DFT results

Q: What does RPBE give for a (21-1)-oriented surface of Pd-Pt-In compound Pd2Pt2In (space group C2/m, #12)?
A: The RPBE adsorption energy of C is 2.35 eV.

Task: estimate the RPBE result for a (110)-oriented surface of PrNiP2 (praseodymium nickel phosphide) (space group I-4m2, #119).
Answer: RPBE adsorption energy of C 3.20 eV

Q: What does RPBE give for a (11-21)-oriented surface of Tb-Ir-Sn compound TbIrSn (space group P-62m, #189)?
A: The RPBE adsorption energy of C is 2.12 eV.

Task: estimate the RPBE result for a (001)-oriented surface of Re4Ga5Si3 (rhenium gallium silicide) (space group P4mm, #99).
Answer: RPBE adsorption energy of C 2.40 eV, RPBE adsorption energy of O 0.38 eV and ΔE_C* − ΔE_O* (RPBE) 2.03 eV

Task: estimate the RPBE result for a (001)-oriented surface of Th-Au compound ThAu3 (space group Pmmn, #59).
Answer: RPBE adsorption energy of C 3.09 eV, *CO adsorption energy ΔE from RPBE -0.50 eV and relative adsorption energy Ead(C) − Ead(CO) at the RPBE level 3.59 eV

Task: estimate the RPBE result for a (131)-oriented surface of Ir-Cu-Zn compound IrCu4Zn (space group Cmmm, #65).
Answer: RPBE adsorption energy of C 2.37 eV

Task: estimate the RPBE result for the (110) surface of EuIrP (space group P213).
Answer: RPBE adsorption energy of C 2.47 eV

Q: What does RPBE give for the (112) surface of ThCu2Sn2 (space group P4/nmm)?
A: The RPBE adsorption energy of C is 2.48 eV.

Task: estimate the RPBE result for a (201)-oriented surface of Th-Pd-In compound Th2Pd2In (space group P4/mbm, #127).
Answer: RPBE adsorption energy of C 1.98 eV

Q: What does RPBE give for a (101)-oriented surface of RhPtGe2 (rhodium platinum germanide) (space group Pmn21, #31)?
A: The RPBE adsorption energy of C is 3.53 eV, the *CH3 adsorption energy ΔE from RPBE is 0.28 eV and the relative adsorption energy Ead(C) − Ead(CH3) at the RPBE level is 3.25 eV.

Q: What does RPBE give for a (010)-oriented surface of Er-Co-Ga compound ErCoGa2 (space group Cmcm, #63)?
A: The RPBE adsorption energy of C is 2.50 eV.

Task: estimate the RPBE result for a (011)-oriented surface of La-Pt-Cu compound La3Pt4Cu4 (space group Immm, #71).
Answer: RPBE adsorption energy of C 3.34 eV

Task: estimate the RPBE result for a (10-14)-oriented surface of Pd-In compound Pd3In5 (space group R-3m, #166).
Answer: RPBE adsorption energy of C 4.44 eV, *CH3 adsorption energy ΔE from RPBE 1.00 eV and relative adsorption energy Ead(C) − Ead(CH3) at the RPBE level 3.44 eV

Q: What does RPBE give for the (001) surface of PrCo2As2 (space group I4/mmm)?
A: The RPBE adsorption energy of C is 3.21 eV, the *CH3 adsorption energy ΔE from RPBE is 0.54 eV and the relative adsorption energy Ead(C) − Ead(CH3) at the RPBE level is 2.67 eV.

Task: estimate the RPBE result for a (10-12)-oriented surface of Sm-Cu-Au-Pb compound Sm2CuAuPb2 (space group P3m1, #156) (remark: relaxed again to a volume 9% larger than its try's).
Answer: RPBE adsorption energy of C 2.71 eV

Task: estimate the RPBE result for a (101)-oriented surface of MgZrIr2Sb2 (magnesium zirconium iridium antimonide) (space group P-4m2, #115).
Answer: RPBE adsorption energy of C 2.85 eV

Task: estimate the RPBE result for a (111)-oriented surface of Rh-Cu compound RhCu7 (space group Fm-3m, #225).
Answer: RPBE adsorption energy of C 2.90 eV

Task: estimate the RPBE result for ThCr2Si2-type SmCo2Si2(001).
Answer: RPBE adsorption energy of C 2.38 eV, *CH3 adsorption energy ΔE from RPBE 0.21 eV and relative adsorption energy Ead(C) − Ead(CH3) at the RPBE level 2.17 eV

Q: What does RPBE give for Rh4As2P3Te3(10-11) (space group R3, #146)?
A: The RPBE adsorption energy of C is 3.62 eV, the *CH3 adsorption energy ΔE from RPBE is 0.05 eV and the relative adsorption energy Ead(C) − Ead(CH3) at the RPBE level is 3.57 eV.

Q: What does RPBE give for the (001) surface of Sc2Ni2PbBi (space group P-4m2)?
A: The RPBE adsorption energy of C is 2.85 eV.